[r2SCAN+U+rVV10] TlMnO(OH)3 (P1) (remark: the magnetic order is undecided): magnetic moment = 0.33 μB per atom
[r²SCAN] sodium copper selenide NaCuSe (P63/mmc): magnetic moment = 0.00 μB per atom
[r²SCAN] Os9Ir (R3m): formation energy from the elements = 0.01 eV/atom
[PBE] Cs4Ba2As2Te (I4/mmm): density = 3.92 g/cm3, energy above the convex hull of competing phases = 18 meV per atom, E_coh = 2.51 eV/atom
[PBE] intermetallic Nb4Ni6Sn5 (I-4): magnetic moment = 0.00 μB per atom
[r²SCAN] zinc rhodium fluoride ZnRhF6 (R-3): density = 4.79 g/cm3, energy above the convex hull of competing phases = -46 meV per atom, E_coh = 3.57 eV/atom
[r2SCAN+rVV10] thallium copper tantalum selenide Tl2CuTaSe4 (Fddd): magnetic moment = 0.00 μB per atom
[PBE] scandium tin sulfide Sc5SnS4 (R-3m): volume = 19.1 A^3/atom